First-principles data

a (111)-oriented L12 TiAl3 surface (11.4 Å film) was studied in HSE06, where its density of states within about 0.2 eV of the Fermi energy equals 0.247 states/eV per atom.